Computed values

| formula | symmetry | functional | reflectance (450 nm) [%] | reflectance (550 nm) [%] | reflectance (633 nm) [%] | reflectance (650 nm) [%] |
|---|---|---|---|---|---|---|
| La6Mg4Pd13 | Im-3m, No. 229 | r²SCAN | 43 | 51 | 51 | 50 |
| Y3Ir8Cu | R3m, No. 160 | r²SCAN | 66 | 69 | 69 | 69 |
| Mg5Pd4Ag | P4/mmm, No. 123 | r²SCAN | 57 | 67 | 79 | 81 |
| La2Ru2Si2C | C2/m, No. 12 | r²SCAN | 43 | 45 | 44 | 44 |
| Ca2CuGe3 | P6/mmm, No. 191 | r²SCAN | 51 | 44 | 39 | 39 |
| ScNi2IrB | P4/mmm, No. 123 | r²SCAN | 47 | 51 | 53 | 52 |
| Pt6In2B | Fm-3m | r²SCAN | 56 | 61 | 66 | 67 |
| ZrAgB | R3m, No. 160 | r²SCAN | 50 | 55 | 62 | 63 |
| NiCu5Zn6 | Cmmm, No. 65 | r²SCAN | 34 | 72 | 77 | 79 |
| Ni6Zn5Sn | Cmmm, No. 65 | r²SCAN | 37 | 52 | 61 | 62 |
| HfIrPt2 | P4/mmm, No. 123 | r²SCAN | 55 | 47 | 51 | 52 |
| SmOs2Si2 | I4/mmm, No. 139 | r²SCAN | 37 | 38 | 41 | 42 |